Computed values

1. ordered Si$_{0.25}$Ge$_{0.75}$O$_{2}$ (No. 156): revPBE+D3(BJ) (remark: doubtful: the cell and its end members may not have kept one structure) excess enthalpy over a mechanical mixture of P63/mmc SiO$_{2}$ and P63/mmc GeO$_{2}$ 15.06 meV per atom